Simulation summary

Formula	Space group	Functional	Computed onset above band gap [eV]	Onset of direct absorption at 10 per μm [eV]	Direct absorption at 589 nm [per μm]	Efficiency of an ideal solar cell 0.5 μm thick by direct absorption [%]
NaZn2InTe4	I-42m	r2SCAN+rVV10 shifted to the HSE06 gap	0.05	2.76	2.7	22.7
Li2Ti2NiPdGa2	P-4m2	r2SCAN shifted to the HSE06 gap	0.56	1.50	67	16.4
CuScSe2	Pnma	r2SCAN shifted to the HSE06 gap	0.36	2.41	0.45	16.2
Sr2CdSbP	Cmc21	r2SCAN+rVV10 shifted to the HSE06 gap	0.34	2.27	9.0	23.6
RbNaSe3	Cmc21	r2SCAN+rVV10 shifted to the HSE06 gap	0.11	2.27	5.6	23.1
Na2SrOsO5	Immm	r2SCAN shifted to the HSE06 gap	0.27	1.80	0.00	20.1
Sr2ZnBiSb	Cmc21	r2SCAN+rVV10 shifted to the HSE06 gap	0.19	2.02	13	23.4
Sc2PaMoO8	Cmmm	r2SCAN shifted to the HSE06 gap	0.25	3.76	0.00	11.1